formula; space group; case; method; remark; result
amorphous multicomponent oxide with In, Ga and Zn cations in a mole ratio of 2:1:1; -; O atom (bonded to 2 In and 1 Zn at 1.90 to 2.05 Å), defect-free, quenched sample 2; DFT (r2SCAN); "such values missed their lab check; a learned potential made the glass"; "oxygen-17 quadrupolar coupling C_Q 4.19 MHz; electric field gradient asymmetry parameter 0.49"
polar o-Hf0.5Zr0.5O2 with 6.25% of the cations replaced by La and 1.56% of the O sites left vacant as compensation; -; (001) film at -2% biaxial strain, one quasi-random Hf15Zr15La2O63 cell, single domain, axis 1 the long one and 3 along the polarization as counted from fluorite; DFT (r2SCAN); not checked against measurements; "stiffness coefficient C11 403 GPa; stiffness coefficient C22 361 GPa; stiffness coefficient C33 396 GPa; stiffness coefficient C23 144 GPa; stiffness coefficient C13 134 GPa; stiffness coefficient C12 169 GPa"
oxidative attack of H2O2 together with HF on the Si–Si bond of the silicon model cluster Si(SiH3)F2-SiH3 in water; -; 3 further explicit waters, etchant at 1 mol/L, its parts already together, multistep oxidation; ωB97M-V/SMD//B3LYP-D4; "this method missed its lab check; in ωB97M-V/SMD it lies below a neighboring minimum, so is no barrier from that side"; free energy of TS1 (Si–O formation with H transfer) relative to the isolated reactants at 25 °C 37.3 kJ/mol
gas-phase oxidative addition RhCp + CH3OH → RhH(CH3O)Cp; -; -; r²SCAN-D4//ωB97X-D3(BJ); the same calculation in ωB97M-V missed its lab check on activation energies; activation enthalpy at 298 K relative to the separated reactants on the singlet surface -42.2 kJ/mol
B on the Hf sublattice at the 180° domain boundary on (010) in polar orthorhombic Hf0.5Zr0.5O2 (Pca2_1, No. 29); -; with the tetragonal pattern reversed and the polar layers in register, which is locally Pbca, cations ordered in planes that alternate along c, charge -1, defect at (0, 0, 0) of the non-polar parent's cell, one defect per 53 Å² of wall; r²SCAN+rVV10; "not checked against measurements; uncorrected for its images' field, which can attract the wall"; "energy of attraction between the defect and the domain wall (negative if they repel) 0.364 eV; magnitude of the defect energy difference between the two domains 0.001 eV"
substitutional Ru on one Si site 1.9 Å below the Si-terminated TaSi2(10-12) surface; -; -; BEEF-vdW on rescaled rev-vdW-DF2 geometries; the same calculation in rev-vdW-DF2 missed its lab check on pure metals; "Ru_Si defect formation energy with chemical potentials from solid Ru and solid Si 1.11 eV; segregation energy E_seg with respect to the same type of site at a depth of 4.2 Å (negative if this site is favoured) -0.52 eV"
Si2ON2; Cmc21; Ru on Si's site, with the pure elements as reservoirs; hybrid DFT (HSE06); "a hybrid suits this metal reservoir poorly; not checked against measurements"; "defect formation energy at the valence band maximum (q = -3) 20.52 eV; defect formation energy at the valence band maximum (q = -4) 26.79 eV"
gaseous Fe(dmbd); -; name: (2,3-dimethylbutadiene)iron; PBE0-D3(BJ)//ωB97X-D3(BJ); the triplet is spin-contaminated, so the true gap may differ much; ΔE_elec(triplet − quintet) 0.53 eV
AlBr⁺ formation from gas-phase AlOBr (e⁻ + AlOBr → AlBr⁺ + O + 2e⁻); -; -; ωB97M-V//ωB97X-D3(BJ); not checked against measurements; thermochemical threshold at 0 K 13.29 eV
gaseous AlMe3(NH2Me); -; -; PBE0-D3(BJ); -; "Al-C bond distance, center to ligand 1.981 angstrom; Al-N bond distance, center to ligand 2.066 angstrom; intrinsic atomic orbital (IAO) charge of the central Al atom 1.07 e; q(Al) of the central atom from Bader analysis 2.35 e"
amorphous multicomponent oxide with In, Ga and Zn cations in a mole ratio of 4:2:3; -; "O atom (bonded to 3 In; 2.97 Å from the defect) at interstitial H (charge -1; as H on metal; nearest metals In at 1.8 Å, Ga at 2.3 Å, Ga at 2.7 Å, Zn at 2.8 Å and Zn at 3.0 Å)"; DFT (r2SCAN); "not checked against measurements; a learned potential made the glass; usually not the lowest form at this charge; without the cell's charged background, about 0.2 eV higher per unit of positive charge; with the core hole its sign may differ"; "O 1s binding energy shift without final-state effects, relative to the O average in the defect-free film -0.35 eV; initial-state ΔBE(O 1s) vs. the same atom without the defect -0.18 eV"
pair of neutral Ru and Ag atoms in vacuum; -; lowest electronic state found, head-on collision, by centre-of-mass energy; scalar-relativistic CCSD(T); not checked against measurements; "turning-point distance for a collision energy of 1 eV 2.015 angstrom; turning-point distance for a collision energy of 3 eV 1.898 angstrom; turning-point distance for a collision energy of 10 eV 1.687 angstrom; turning-point distance for a collision energy of 30 eV 1.441 angstrom; turning-point distance for a collision energy of 100 eV 1.164 angstrom; turning-point distance for a collision energy of 300 eV 0.924 angstrom"
2H-tungsten diselenide; -; complex of a W-site vacancy and interstitial H, 2H polytype, at the measured lattice, charge -1, C2v symmetry, atom: the defect's H, with 2 W as neighbours; DFT (r2SCAN); "the ground state's spin is unsure; may depend on the cell's size and k-points"; angle between two H–W bonds at the central hydrogen atom 117 °
SiO2/Si(001) (model 3); -; "O atom (bonded to 2 Si at 1.63 to 1.64 Å with an angle of 131°; 3.5 Å from the defect's centre; 1.7 Å into the Si from the interface) at a Si dangling bond (backed by three Si, a model of the Pb1 centre) (charge -1; 0.7 Å into the Si from the interface) in a stack"; PBEsol ΔSCF on HSE06 geometries; "atoms' shifts narrowly missed their lab check; one small model of the interface; includes this model's interface dipole"; "O 1s CLS vs. mean BE inside defect-free a-SiO2 -2.16 eV; O 1s core-level shift in the initial-state approximation, relative to the average for atoms inside the amorphous SiO2 in the absence of the defect -0.72 eV; final-state shift ΔEFS(O 1s) vs. the mean line inside a-SiO2 without the defect -1.44 eV"
bare W(110); -; "reaction Hf(NMe2)4 → Hf(NMe2)3* + NMe2* (Hf(NMe2)4 = tetrakis(dimethylamido)hafnium) at a full inhibitor layer of (diethylamino)trimethylsilane (bound by SiMe3(NEt2) → SiC7H18N* + ½ H2; 2.0 per nm²), 1.48 nm² cell"; r²SCAN+rVV10; "not checked against measurements; an unconfirmed saddle; other bonds change too; the inhibitors move aside, over an unknown barrier"; "transition-state level, with the zero of energy at the separated reactants 1.22 eV; reaction barrier from the adsorbed state 2.06 eV; change in transition-state energy due to the inhibitor (inhibited − uninhibited, most favorable site on each) 4.80 eV"
gas-phase dissociation HfCp(NMe2)⁺ (rearranged) → HfCp⁺ + NMe2; -; -; ωB97M-V//ωB97X-D3(BJ); "not checked against measurements; a ground state's spin is unsure; spin-contaminated"; dissociation energy at 0 K 4.28 eV